Simulation summary

crystal  space group  system  functional  result
(11-20)-oriented CuPt-ordered GaP₀.₅As₀.₅ surface  -  5.9 Å thick layer  PBE0@PBE  valence band maximum below the vacuum level 5.90 eV
(11-20)-oriented anti-CdI2-type dititanium oxide surface  P-3m1  4.5 Å thick layer  MACE-MPA-0 (machine-learned potential)  surface energy γ 1.79 J/m²